With DFT (r2SCAN), we obtain for Ce2Rh2Tl (P4/mbm) a mean Bader charge (Ce) of 1.36 e, a mean Bader charge (Rh) of -1.10 e and a mean Bader charge (Tl) of -0.52 e. With r2SCAN+rVV10, we obtain for KSb2F7 (P21/c) a mean Bader charge (K) of 0.91 e, a mean Bader charge (Sb) of 2.22 e and a mean Bader charge (F) of -0.77 e. With DFT (r2SCAN), we obtain for Ca2 Ge3 Hf1 Pt4 (P-4m2) a mean Bader charge (Ca) of 1.44 e, a mean Bader charge (Hf) of 1.69 e, a mean Bader charge (Pt) of -1.20 e and a mean Bader charge (Ge) of 0.08 e. Calculations on Al1 Cu1 La1 Zn2 (Imm2) with DFT (r2SCAN) yield a mean Bader charge (La) of 1.51 e, a mean Bader charge (Cu) of -1.15 e, a mean Bader charge (Zn) of -0.57 e and a mean Bader charge (Al) of 0.78 e.